Calculated properties

When the reaction CHC(O)CO* → CHCO* + CO* on Ir(100) is calculated with harmonic transition-state theory on optB88-vdW//rev-vdW-DF2 (remark: the same calculation in rev-vdW-DF2 missed its lab check on barriers), the 200 °C forward rate constant, log10(k/s⁻¹) is 12.3, the 300 °C forward rate constant, log10(k/s⁻¹) is 12.4, the 400 °C forward rate constant, log10(k/s⁻¹) is 12.5 and the log10 of the reverse reaction rate per site in s⁻¹ at unit coverages and 300 °C is -1.9.